At the DFT-PBEsol level, NbMoSnC (P-3m1) shows a bulk modulus of 188 GPa. According to MACE-MPA-0 (machine-learned potential), barium strontium zinc oxide (BaSr2Zn3O6) (C2, no. 5) has a bulk modulus of 82 GPa. At the rigid-ion Morse (force field) level, barium strontium oxide (BaSr4O5) (C2/m, no. 12) shows a bulk modulus of 71 GPa. At the MACE-MPA-0 (machine-learned potential) level, Hg3Be2SSe4 (R3m, no. 160) shows a bulk modulus of 51 GPa. According to SevenNet-0 (machine-learned potential), Bi2CF2 (P-3m1) (on the lattice of Y2CF2) has a bulk modulus of 130 GPa. At the PET-OMat-S (machine-learned potential) level, intermetallic Sc3Sn (Pm-3m, no. 221) shows a bulk modulus of 61 GPa. According to rVV10, BiSb3P4O4 (P1, no. 1) has a bulk modulus of 20 GPa. At the CHGNet 0.3.0 (machine-learned potential) level, intermetallic Ti3NbRu3Co (P4mm, no. 99) shows a bulk modulus of 183 GPa. According to DFT-PBEsol, tantalum iron antimonide (Ta6FeSb2) (P-62m, no. 189) has a bulk modulus of 197 GPa. According to DFT-PBEsol, Ag3Cu3Ga2 (Pmmm) has a bulk modulus of 127 GPa. According to hybrid DFT (HSE06), intermetallic Nb2MoRu (Fm-3m, no. 225) has a bulk modulus of 254 GPa. According to MEAM (force field), Fe3CoNi8 (C2/m) has a bulk modulus of 190 GPa. At the MACE-MPA-0 (machine-learned potential) level, MgTl2Cl2I2 (I4/mmm, no. 139) (at 1.5 GPa) shows a bulk modulus of 29 GPa. At the PET-OMat-S (machine-learned potential) level, samarium indium telluride (SmInTe2) (R-3m, no. 166) shows a bulk modulus of 28 GPa. According to PET-OMat-S (machine-learned potential), scandium aluminum gallium nitride (Sc5AlGaN7) (R3m, no. 160) has a bulk modulus of 196 GPa. According to MACE-MPA-0 (machine-learned potential), hafnium titanium iron antimonide (HfTiFe3Sb2) (R3m, no. 160) has a bulk modulus of 176 GPa. According to SevenNet-0+D3(BJ) (machine-learned potential), strontium calcium magnesium sulfide (SrCa4MgS6) (C2/m, no. 12) has a bulk modulus of 65 GPa. According to DFT (r2SCAN), intermetallic VRe7 (P4/mmm, no. 123) (on the lattice of VW7) has a bulk modulus of 268 GPa. Measurements on NbS2 (phase not stated) find a bulk modulus of 57 GPa. According to GFN1-xTB (tight binding), niobium sulfide (NbS2) (Pa-3, no. 205) (remark: doubtful: this method may have relaxed the cell to another structure than the given one) has a bulk modulus of 74 GPa. According to r2SCAN+rVV10, SnHf4S8Te2 (P3m1, no. 156) has a bulk modulus of 34 GPa. At the DFT (r2SCAN) level, intermetallic V2Al (Cmcm, no. 63) shows a bulk modulus of 166 GPa. According to DFT (r2SCAN), uranium iridium silicide (UIrSi2) (Immm, no. 71) (remark: doubtful) has a bulk modulus of 151 GPa. At the DFT (r2SCAN) level, intermetallic Sr2CaAl7 (P-4m2, no. 115) shows a bulk modulus of 48 GPa. At the PET-MAD-S 1.6 (machine-learned potential) level, cesium mercury thallium chloride (CsHgTlCl6) (P312, no. 149) shows a bulk modulus of 15 GPa. According to PET-OMAD-S (machine-learned potential), Na2SrCdSb2 (P-4m2) has a bulk modulus of 23 GPa. At the MACE-MPA-0 (machine-learned potential) level, intermetallic FeCo5Li2 (I4/mmm, no. 139) shows a bulk modulus of 92 GPa. According to SevenNet-0 (machine-learned potential), NbRh2Co (P4/mmm) has a bulk modulus of 252 GPa. According to DFT-PBEsol, Rb2Cs4SbP (P-6m2, no. 187) (on the lattice of Cs4K2SbP) has a bulk modulus of 14 GPa. At the PET-MAD-S 1.6 (machine-learned potential) level, palladium gallium chloride (PdGaCl6) (P-1, no. 2) shows a bulk modulus of 36 GPa. According to BEEF-vdW, bismuth antimonide (BiSb) (R3m, no. 160) has a bulk modulus of 26 GPa. According to CAM-B3LYP, potassium barium antimonide (KBaSb) (F-43m, no. 216) has a bulk modulus of 21 GPa. According to WC, half-Heusler SnNiZr has a bulk modulus of 135 GPa.